formula	space group	system	theory	remark	result
Hf7ZrO16	P1, no. 1	Zr_i center	r2SCAN with HSE06 band edges	further charges may be stable	number of unpaired electrons per defect of charge +4 0.00; number of unpaired electrons per defect of charge +3 1; number of unpaired electrons per defect of charge +1 1; number of unpaired electrons per defect of charge 0 0.00
BiCuW2O8	P-1, no. 2	O_i center	HSE06	further charges may be stable	(−2/−1) charge transition level above the VBM 0.79 eV; (−2/−1) charge transition level below the CBM 1.56 eV
Ag2ZrF6	P42/mnm	(101) surface, ending in AgF over F, from the bulk band edges	r2SCAN	-	electron affinity (EA) 3.7 eV
TiGeTe6	C2/m, no. 12	V_Ti center, under the most favorable growth conditions for the defect	r2SCAN+rVV10 with HSE06 band edges	further charges may be stable	energy of defect formation with the Fermi level at the gap centre 1.11 eV